DFT results

Formula	Space group	Case	Functional	Remark	Result
gas-phase formation of BCl2OCH2CH3 and HCl from BCl3 and CH3CH2OH by protonolysis	-	-	PW6B95-D3(BJ)//ωB97X-D3(BJ)	the same calculation in ωB97M-V missed its lab check on activation energies	activation enthalpy at 298 K (from separated reactants, singlet path) 20.4 kJ/mol
monoclinic hafnia	P21/c, monoclinic	Mg–S complex (MgHf–SO), charge -1, spin 1/2, on the O site with 3 Hf at a mean 2.08 Å, about C1 symmetry, nucleus: Hf with 6 O at 2.09 to 2.22 Å and 1 S at 2.47 Å, 2.47 Å from the atom with the most spin	r²SCAN on HSE06 geometries	this charge is never the stable one; the isotropic part lacks core polarization	isotropic ¹⁷⁷Hf hyperfine coupling a -18.1 MHz; axial ¹⁷⁷Hf hyperfine coupling b (A∥ = a + 2b) -0.75 MHz
Ni	Fm-3m	free-standing 0.73 nm thick (110) film, 6 atomic layers, 300 K, current along [1-10]	r²SCAN on rescaled PBEsol geometries	not checked against measurements	ballistic conductance per width (Fermi level shifted by -0.2 eV) 14.2 G₀/nm; ballistic conductance per width (Fermi level shifted by -0.1 eV) 15.0 G₀/nm; ballistic conductance per width (Fermi level shifted by +0.1 eV) 14.7 G₀/nm; ballistic conductance per width (Fermi level shifted by +0.2 eV) 14.6 G₀/nm
a-InGaZnO (In:Ga:Zn = 3:2:1)	-	O atom (neighbours Ga at 1.81 Å (which has 4 O), Zn at 1.94 Å (3 O), In at 2.09 Å (5 O); 2.86 Å from the defect) at an O vacancy (charge 0; the missing O was bonded to 1 Ga and 3 Zn; nearest metals Zn at 1.6 Å, Ga at 1.7 Å, Zn at 2.3 Å, Zn at 2.5 Å and In at 3.2 Å)	LAK with a full core hole on r²SCAN geometries	such values missed their lab check; a learned potential made the glass	shift of the onset of the O K-edge absorption (relative to the same atom without the defect) 0.26 eV; shift of the centroid of the O K-edge absorption (relative to the same atom without the defect) -0.07 eV
O vacancy near the interface of orthorhombic Hf0.5Zr0.5O2(100) on amorphous Al2O3	-	o-Hf0.5Zr0.5O2, 2.1 Å from interface 2, 1×Hf + 2×Zr coordination	HSE	one site in one model; this method missed its lab check	transition level above valence band of orthorhombic Hf0.5Zr0.5O2 (+2/+1) 3.57 eV; transition level below conduction band of orthorhombic Hf0.5Zr0.5O2 (+2/+1) 2.00 eV; transition level above valence band of amorphous Al2O3 (+2/+1) 3.05 eV; transition level below conduction band of amorphous Al2O3 (+2/+1) 2.39 eV; transition level above valence band of orthorhombic Hf0.5Zr0.5O2 (+1/0) 3.93 eV; transition level below conduction band of orthorhombic Hf0.5Zr0.5O2 (+1/0) 1.63 eV
a-SiO2 with 4.1 surface OH sites per nm²	-	gain peak (mostly the O-H stretch of OH bonded to Si) in the infrared difference spectrum (after less before, reacting groups only, field normal to the surface, 20 cm-1 line width) of the step O-H* + O-MoOCl3* → (O)2MoOCl2* + HCl (earlier: MoOCl4 binds at O-H and loses Cl as HCl), 1.5 nm² supercell	r²SCAN+rVV10	not checked against measurements; one small patch, and a learned potential made the glass; the product may have lower forms	infrared intensity gained (per cell, as that of one line of the same height) 44 km/mol
SiHCH2CHCH2(ads) → CH2CHCH2(ads) + SiH(ads) on mixed-terminated (Co/Si) CoSi2(110)	-	-	optB88-vdW//rev-vdW-DF2	not checked against measurements; the surface itself rearranges	reaction energy (each species adsorbed separately) 0.26 eV
SiH4* → SiH3* + H* on Mo(110) precovered with 6.2 I/nm²	-	1.12 nm² surface supercell	r²SCAN+rVV10//rev-vdW-DF2	the same calculation in rev-vdW-DF2 missed its lab check on clean surfaces' barriers; the layer rearranges into a higher form than its reference, and a lower one may exist; it may split as it lands; the saddle is mainly another motion than the bond's breaking	activation barrier from the adsorbed reactant 0.35 eV